DFT results

cubic diamond (C), nearest-neighbor Si(C)–v(C) pair, net spin 2 μB at charge 0 and 1 μB at charge -1
functional: HISS
remark: such values missed their lab check
vertical PL energy, conduction band electron captured by the defect at q = 0: 3.90 eV
vertical photoionisation energy for electron release from charge state -1: 4.49 eV
classical (Franck-Condon) emission energy for radiative hole capture at charge -1: 1.52 eV
vertical photoionization energy for hole emission from charge state 0: 2.12 eV

monoclinic HfO2 (space group P21/c), Sr on Hf's site next to interstitial Li, charge 0, spin 1/2, about C1 symmetry, nucleus: Hf with 7 O at 2.02 to 2.70 Å and 1 Li at 2.57 Å, 2.7 Å from the atom with the most spin
functional: HSE06
remark: this charge is never the stable one
net spin within the atom's Voronoi cell: -0.013 electrons
PAW-sphere p spin population of the atom: -0.001 electrons
N_d↑ − N_d↓ in the atom's PAW sphere: -0.012 electrons

wurtzite GaN (space group P63mc), Mg on Ga's site next to interstitial Be, in its lowest form at each charge
functional: r²SCAN
remark: not checked against measurements
lowest principal elastic dipole moment at charge +1 and E_F = E_v (positive sign: defect expands the lattice): 7.2 eV
middle principal elastic dipole moment at charge +1, Fermi level at VBM (sign convention: positive expands the crystal): 9.9 eV
highest elastic dipole principal value for the defect with charge +1, Fermi level at the top of the valence band (expansion positive): 11.8 eV

amorphous oxide of In and Ga in the atomic ratio 1:2, O atom (neighbours Ga at 1.80 Å (which has 4 O), Ga at 1.98 Å (5 O), In at 2.29 Å (6 O); 2.59 Å from the defect) at an O vacancy holding one H (charge +1; as H on metal; the missing O was bonded to 1 In and 3 Ga; nearest metals Ga at 1.9 Å, Ga at 1.9 Å, Ga at 2.4 Å, In at 2.7 Å and Ga at 3.2 Å)
functional: HSE06 ΔSCF on r²SCAN geometries
remark: not checked against measurements; a learned potential made the glass; without the cell's charged background, about 0.2 eV higher per unit of positive charge
O 1s XPS binding energy shift vs. the mean over O atoms in the defect-free film: 0.12 eV